Task: estimate the HSE result for $\mathrm{W_{Hf}}$–$\mathrm{C_{O}}$ in m-HfO$_{2}$ (lowest-energy structure taken separately for each charge) (remark: the supercell may bias an open shell's anisotropy; its two charges lie on unlike sites or axes; not checked against measurements).
Answer: thermodynamic transition level ε(0/-1) relative to the valence band maximum at a hydrostatic volumetric strain of -1.5% 4.275 eV, thermodynamic transition level ε(0/-1) relative to the valence band maximum at a hydrostatic volumetric strain of +1.5% 4.140 eV, thermodynamic transition level ε(0/-1) relative to the valence band maximum under -2% biaxial strain in the (001) plane 4.236 eV, thermodynamic transition level ε(0/-1) relative to the valence band maximum under +2% biaxial strain in the (001) plane 4.199 eV, (0/-1) charge transition level above the VBM at -1% strain under uniaxial stress along [100] 4.248 eV and (0/-1) charge transition level above the VBM at +1% strain under uniaxial stress along [100] 4.146 eV

Q: What does r2SCAN on HSE06 geometries give for $\mathrm{Ti_{Al}}$–$\mathrm{O_{N}}$ in wurtzite AlN (#186) (charge -1, spin 3/2, about C1 symmetry, nucleus: O with 3 Al at 1.80 to 1.91 Å and 1 Ti at 2.16 Å, part of the defect, 2.16 Å from the atom with the most spin)?
A: The quadrupolar coupling constant χ of oxygen-17 is 1.59 MHz and the Voronoi atomic spin population ρ is 0.131 electrons.

Task: estimate the r2SCAN+rVV10 result for a 6-layer stack of BN in Ab Bc Ca Bc Ca Ab stacking (stacking listed bottom to top, anions in uppercase) (remark: not checked against measurements).
Answer: energy of the valence band top at K measured from the vacuum level above -5.730 eV, VBM weight on layer 1 from the bottom 100 %, VBM weight on layer 2 from the bottom 0.00 %, VBM weight on layer 3 from the bottom 0.00 %, VBM weight on layer 4 from the bottom 0.00 % and VBM weight on layer 5 from the bottom 0.00 %

Q: What does r2SCAN+rVV10 give for SiH2(NHtBu)2 adsorbed on a free monolayer of WS2 (molecular adsorption, coverage 0.72 nm⁻²) (remark: not checked against measurements)?
A: The binding energy to the surface (negative if bound) is -0.65 eV.

Task: estimate the r2SCAN+rVV10 result for the band of the antisymmetric C-H stretch of CH3 bonded to Si (6 modes per cell) at the reacting site before the step SiMe3* → SiMe2* + Me* (earlier: SiMe3(NMe2) dissociates at its bond to NMe2) on bare Ir(111) (1.0 nm² cell) (remark: such values missed their lab check in r2SCAN+rVV10).
Answer: ν̃_harm of the band's lowest-wavenumber component 3054 cm-1 and highest harmonic frequency in the band 3085 cm-1

Q: What does HSE give for $\mathrm{Ru_{Ti}}$ in rhombohedral BaO$_{3}$Ti (#160)?
A: The nearest-neighbour Ru–O distance, charge state -2 is 2.11 Å and the displacement of Ru from the lattice site in charge state -2 is 0.17 Å.

Task: estimate the r2SCAN ΔSCF on r2SCAN+rVV10 geometries result for a Ta atom (in F5Ta; bonded to 5 F, and to Cl of the surface) of reacted TaF5 (turned into ClF5Ta (with Cl from the slab, on Si)) on Si(100)-(2×1):Cl with Cl–Si–Si–Cl dimers (areal coverage of 0.85 per square nanometer) (remark: not checked against measurements; other products may be lower; less sure for a transition metal in a compound).
Answer: initial-state Ta 4f7/2 chemical shift referenced to Ta bonded to 5 F atoms in the free TaF$_{5}$ molecule -0.43 eV

Task: estimate the HSE06 on r2SCAN geometries result for an O atom (bonded to 3 In and 1 Zn; 3.17 Å from the defect) at interstitial H (charge +1; as a hydroxyl; nearest metals Ga at 2.4 Å, Zn at 2.4 Å, Zn at 2.6 Å, In at 2.6 Å and In at 2.7 Å) in amorphous InGaZnO_x (In/Ga/Zn molar ratio 3/2/1) (remark: such values missed their lab check; a learned potential made the glass).
Answer: oxygen-17 quadrupolar coupling C_Q -3.45 MHz

Q: What does harmonic transition-state theory on rev-vdW-DF2 give for Al(CH$_{3}$)$_{3}$* → Al(CH$_{3}$)$_{2}$* + CH$_{3}$* on I-precovered, Al-terminated Al$_{3}$Ti(110) (6.4 I/nm²) (A = 1.4 nm²) (remark: this method missed its lab check on clean surfaces' barriers; the layer has a lower arrangement that the search missed; the layer rearranges into a higher form than its reference, and a lower one may exist)?
A: The log10(k$_{f}$/s⁻¹) at 200 °C is 0.5, the log10(k$_{f}$/s⁻¹) at 300 °C is 2.3, the log10(k$_{f}$/s⁻¹) at 400 °C is 3.6 and the log10 of the reactive sticking probability at 300 °C, assuming no blocking by the layer is -10.4.

Task: estimate the r²SCAN result for an O atom (bonded to 1 In and 2 Ga; 2.79 Å from the defect) at an O vacancy (charge +2; the missing O was bonded to 3 Ga; nearest metals Ga at 2.2 Å, Ga at 2.6 Å, Ga at 2.9 Å, Ga at 3.1 Å and Ga at 3.1 Å) in amorphous In-Ga oxide (In:Ga = 1:5) (remark: not checked against measurements; a learned potential made the glass; without the cell's charged background, about 0.2 eV higher per unit of positive charge; with the core hole its sign may differ).
Answer: O 1s BE shift (initial state only) vs. mean O BE of the defect-free film 0.52 eV and initial-state O 1s core-level shift (CLS) from the same atom's binding energy in the pristine structure 0.34 eV

Q: What does GGA-PBEsol give for Hf-doped BaZrO$_{3}$ perovskite (6 Hf replacing Zr per 8 f.u.) (one quasi-random cell, stress-free, space group Pmma, pseudocubic axes a ≤ b ≤ c, single domain at 0 K and fixed strain) (remark: not checked against measurements; its symmetry isn't settled)?
A: The b-axis relative permittivity between −1 and +1 MV/cm is 46.2, the induced polarisation along the b axis at 1 MV/cm is 4.00 μC cm⁻² and the dielectric energy density at an applied field of 1 MV/cm in the b direction is 2.01 J/cm³.

Task: estimate the TASK result for a Si vacancy near the interface of SiO2 on Si0.5Ge0.5(001) strained to Si (0.6 Å into the amorphous SiO2 from interface 1, at a site bonded to 1 Ge + 2 O + 1 Si) (remark: one site in one model; shallow levels aren't counted; its rebonding leaves an atom further out short of a bond).
Answer: most stable defect charge state with the Fermi energy at the valence-band maximum of Si$_{0.5}$Ge$_{0.5}$ -1 e and stable charge state at the CBM of Si$_{0.5}$Ge$_{0.5}$ -2 e

Task: estimate the rev-vdW-DF2 result for the band of the O-H stretch of hydrogen-bonded OH bonded to Si (the 3rd highest in wavenumber of 3 such; one mode per cell) at the reacting site after the step O-H* + SiMe3(OMe) → O-SiMe2(OMe)* + CH4 on SiO$_{2}$ (amorphous, surface OH: 4.1 nm⁻²) (simulation cell of 1.5 nm²) (remark: not checked against measurements; one small patch, and a learned potential made the glass; the product may have lower forms).
Answer: infrared intensity per cell for polarization perpendicular to the surface 76 km/mol

Task: estimate the GGA-PBEsol result for interfacial diffusion of C along the Ti-terminated Ir(111)–TiN(111) coincidence boundary (domain-matched at 16:13 surface unit cells, 13.9° twist, TiN carrying strains of 0.8% and 0.8%) (remark: the same calculation in r2SCAN missed its lab check; an idealized interface; metastable, as the host can rebuild around the defect).
Answer: relative stability of substitutional C (energy above the lowest-energy C state there) 2.63 eV

Task: estimate the rev-vdW-DF2 result for Ru(acac)2(CO)$_{2}$* → Ru(acac)2(CO)* + CO* on O-modified Ru(10$\bar{1}$5) (O coverage 5.9 nm⁻²) (1.69 nm² cell, acac: acetylacetonate) (remark: this method missed its lab check on clean surfaces' barriers; the layer rearranges into a higher form than its reference, and a lower one may exist; the search may have missed a lower arrangement of the layer; any barrier to entering the layer is left out).
Answer: energy of the activated complex relative to the reactant in the gas phase -1.86 eV

Task: estimate the r²SCAN result for Si_2O≡Si dangling bond near the Si(001)/Al$_{2}$O$_{3}$ interface (0.6 Å into the Si from interface 2, the lower (001) face of Si against Al2O3, total charge 0, reaction: Si• + HCl → Si-Cl + H) (remark: one path at one site in one model; an end point may not be fully relaxed; not checked against measurements).
Answer: reaction energy for infinitely separated reactants and products 0.31 eV